Computed values

Calculations on the addition channel of the gas-phase MoO₂Cl₂ + NH₃ reaction leading to Mo(NH₂O)(OH)Cl₂ with ωB97X-D3(BJ) yield a Hirshfeld charge of Mo in the first reactant of 0.89 e, a d(H–N) of the reacting bond in the second reactant of 1.01 Å and a Mayer bond index for the H-N bond that reacts in the second reactant of 1.00. With r²SCAN+rVV10, we obtain for diethyl sulfide adsorbed on TiN (100), bare (1.16 nm² supercell) (remark: not checked against measurements) an adsorption energy of the intact molecule, negative when bound of -1.07 eV. With transition-state theory on r²SCAN+rVV10, we obtain for the reaction Ru(tmm)(CO)3 → Ru(tmm)(CO)2* + CO* (Ru(tmm)(CO)3 = tricarbonyl(trimethylenemethane)ruthenium) at a full inhibitor layer of methanesulfonic acid (bound by MeSO3H → CH3SO3* + ½ H2; 5.4 per nm²), less one molecule per cell, on Cu(111) (clean surface) (in-plane cell area 1.48 nm², pressure of the gas 10 Pa) (remark: not checked against measurements; from a constrained structure, not a true saddle; the inhibitors move aside, over an unknown barrier; the reference layer relaxed to a lower form; with estimated vibrations) a log₁₀ of the Arrhenius prefactor for the surface reaction starting from the adsorbed state, in s⁻¹, at 250 °C of 13.0 and a log10 of the surface reaction rate constant relative to the adsorbed state, k in s⁻¹, T = 250 °C of -4.9. Calculations on the gas-phase reaction Zn(OEt)2 → Zn(OH)(OEt) + C2H4 with CCSD(T)//PBE0-D3(BJ) (remark: not checked against measurements) yield a reaction enthalpy ΔH_r at T = 298 K of 47.7 kJ mol⁻¹.